Computed values

With r2SCAN+U, we obtain for Zn3MnFe8O16 (P-4m2) a bulk modulus K of 181 GPa. With r2SCAN+U, we obtain for GaAl2VO6 (R3, #146) a bulk modulus K of 239 GPa. Calculations on Mg3Pd (P6_3cm, #185) with DFT-r2SCAN yield a bulk modulus K of 64 GPa. With DFT-r2SCAN, we obtain for La2Pd3Si3 (Pmmn, #59) a bulk modulus K of 114 GPa. Calculations on W5Mo7 (C2/m, #12) with DFT-r2SCAN yield a bulk modulus K of 292 GPa. Calculations on Sc6Ru7Ga16 (Fm-3m, #225) with DFT-r2SCAN yield a bulk modulus K of 132 GPa. With DFT-r2SCAN, we obtain for Ba3Mg2Au4 (C2/m, #12) a bulk modulus K of 36 GPa. Calculations on Mg6IrCu5 (Cmmm, #65) with DFT-r2SCAN yield a bulk modulus K of 87 GPa. Calculations on LaAg(SeO4)2 (P-1) with DFT-r2SCAN yield a bulk modulus K of 58 GPa. Calculations on Sr3Ni7B2 (R-3m, #166) with DFT-r2SCAN yield a bulk modulus K of 96 GPa. With DFT-r2SCAN, we obtain for AgGe2SiP4 (Fmm2, #42) a bulk modulus K of 75 GPa. Calculations on Ta4NiGa (I422) with DFT-r2SCAN yield a bulk modulus K of 215 GPa. Calculations on Ca2MgAl2Si3O12 (P1, #1) with DFT-r2SCAN yield a bulk modulus K of 134 GPa. Calculations on NiRhSn2 (Pnnm, #58) with DFT-r2SCAN yield a bulk modulus K of 136 GPa. With DFT-r2SCAN, we obtain for Y3Au4Ga2 (C2/m, #12) a bulk modulus K of 100 GPa. Calculations on Ni2Mn3Sb(PO4)6 (P1) with r2SCAN+U yield a bulk modulus K of 135 GPa. Calculations on Gd2Au5Al10Si2 (I4/mmm) with DFT-r2SCAN yield a bulk modulus K of 113 GPa. Calculations on epsilon-Cu3Sb (Pmmn, #59) with DFT-r2SCAN yield a bulk modulus K of 97 GPa. Calculations on Y2GaAl3 (Pmm2) with DFT-r2SCAN yield a bulk modulus K of 78 GPa. With DFT-r2SCAN, we obtain for Y8Ge3Se4S (R-3m, #166) a bulk modulus K of 76 GPa. Calculations on Ca2Pd2Zn3 (C2/m) with DFT-r2SCAN yield a bulk modulus K of 60 GPa. Calculations on LaTeCl (P4/nmm, #129) with r2SCAN+rVV10 yield a bulk modulus K of 62 GPa. With DFT-r2SCAN, we obtain for Rh9Ir2Pt (P4/mmm, #123) a bulk modulus K of 297 GPa. Calculations on BaPd3Al2 (P6/mmm, #191) with DFT-r2SCAN yield a bulk modulus K of 98 GPa.